First-principles data

According to r2SCAN meta-GGA, a Fe dopant on a Pb site (site 2 of 2) in Pb₃O₄ [Pbam, #55] (substitution level 1/12) has a substitution energy E_sub of 0.49 eV.
At the r2SCAN meta-GGA level, a Pb dopant on an Al site (site 1 of 3) in Ag₄Al₃ [I4mm, #107] (substitution level 1/15) (remark: doubtful) shows a substitution energy E_sub of 1.05 eV.
At the MACE-MPA-0 (machine-learned potential) level, Cr substituting for Ag in chalcopyrite AgGaS2 [I-42d] (1 in 8) shows a substitution energy E_sub of 0.44 eV.
At the r2SCAN+D3(BJ) level, a Sb dopant on a Mo site in W₂TiMoS₈ [P3m1, #156] (substitution level 1/4) shows a substitution energy E_sub of 5.53 eV.
According to OFR2, Ta substituting for Nb (site 3 of 7) in Ti3Nb13 [Amm2] (1 in 26) (remark: doubtful: it includes the strain energy of another functional's geometry) has a substitution energy E_sub of 0.02 eV.
According to DFT (PBEsol), Hg substituting for Li in MgLi3 [Pm-3m] (1 in 24) (remark: doubtful) has a substitution energy E_sub of -1.10 eV.
According to r2SCAN+rVV10, I substituting for Br in RhTe6Br3 [R-3c] (1 in 12) (remark: doubtful: it includes the strain energy of another functional's geometry) has a substitution energy E_sub of 0.32 eV.
At the SevenNet-0 (machine-learned potential) level, a Cs dopant on a K site in cubic KTaO₃ (substitution level 1/8) shows a substitution energy E_sub of 1.50 eV.
According to r2SCAN+rVV10, a Sb dopant on a S site (site 6 of 8) in Mo₂VReS₈ [Cm, #8] (substitution level 1/16) has a substitution energy E_sub of 0.71 eV.
According to HSE06 hybrid DFT, a vanadium dopant on a Si site in beta-NaFeO2-type MgSiN₂ (substitution level 1/8) (remark: doubtful: it includes the strain energy of another functional's geometry) has a substitution energy E_sub of 1.24 eV.
At the HSE06 hybrid DFT level, As substituting for P in a sheet of AgP2F12 (1 in 6) (remark: doubtful: it includes the strain energy of another functional's geometry) shows a substitution energy E_sub of 3.05 eV.
At the DFT-LDA level, an In dopant on a Cd site (site 1 of 4) in Cd₆S₅Se [R3, #146] (substitution level 1/12) (remark: doubtful: it includes the strain energy of another functional's geometry) shows a substitution energy E_sub of 0.93 eV.
According to r2SCAN+D4, a Br dopant on a Te site (site 4 of 4) in ordered GaTe₀.₅Se₀.₁₂₅S₀.₃₇₅ [Pm, #6] (substitution level 1/8) has a substitution energy E_sub of 0.51 eV.
At the r2SCAN+rVV10 level, an As dopant on an Al site in CaTi2O4-type MgAl₂O₄ (substitution level 1/20) shows a substitution energy E_sub of 7.53 eV.
According to r2SCAN+rVV10, Bi substituting for Mo in wolframite-type NiMoO4 [P2/c] (1 in 8) (remark: not the ground state) has a substitution energy E_sub of 6.12 eV.
At the DFT (PBEsol) level, Ge substituting for Al in NbCo3Ni3Al [Amm2] (1 in 4) shows a substitution energy E_sub of 0.65 eV.
According to PET-OMat-S (machine-learned potential), a Mn dopant on a Fe site in FeNi₅P [P4/mmm, #123] (substitution level 1/4) has a substitution energy E_sub of -0.29 eV.
According to rev-vdW-DF2, a Te dopant on a P site in B₂NP [Pmc2₁, #26] (substitution level 1/16) (remark: doubtful: it includes the strain energy of another functional's geometry) has a substitution energy E_sub of 5.70 eV.
According to r2SCAN+D3(BJ)-ATM+SOC, a Se dopant on a Sb site in tellurantimony (Sb₂Te₃) (substitution level 1/14) (remark: doubtful: it includes the strain energy of another functional's geometry) has a substitution energy E_sub of 1.18 eV.
At the r2SCAN meta-GGA level, a P dopant on a S site in Cu₃NbS₂Te₂ [Cmm2, #35] (substitution level 1/8) shows a substitution energy E_sub of 1.72 eV.
According to MS-PBEl, a La dopant on a Th site (4-fold site) in Th₃N₄ [R-3m, #166] (substitution level 1/21) (remark: doubtful: it includes the strain energy of another functional's geometry) has a substitution energy E_sub of 1.69 eV.
According to DFT (PBEsol), a P dopant on a S site (site 1 of 3) in Cd₂Zn₄S₃Se₃ [P3m1, #156] (substitution level 1/12) has a substitution energy E_sub of 1.84 eV.
At the r2SCAN+rVV10 level, a P dopant on a C site in Al₄CO₄ [Cmc2₁, #36] (substitution level 1/6) shows a substitution energy E_sub of 2.64 eV.
According to DFT (PBEsol), Cr substituting for Ge in Ga2GeO5 [Pnnm] (1 in 4) has a substitution energy E_sub of 0.01 eV.